Simulation summary

We ran HSE06 hybrid DFT on an interstitial H defect in the near-interface region of an amorphous Al$_2$O$_3$/bixbyite In$_2$O$_3$(001) stack (2.6 Å into the bixbyite In2O3 from interface 2, bonded to 1 O at charge +1, bonded to 1 Al + 1 In at charge -1) (remark: one site in one model; one charge is only metastable; not converged with the cell's size; its depth differs with its charge; this method missed its lab check) and found that its +1/-1 transition level above the VBM of bixbyite In$_2$O$_3$ is 3.42 eV, its transition level below conduction band of bixbyite In2O3 (+1/-1) is -0.82 eV, its (+1/-1) charge transition level above the VBM of amorphous Al$_2$O$_3$ is 2.98 eV and its trap depth below the conduction band of amorphous Al$_2$O$_3$, +1/-1 transition is 2.46 eV.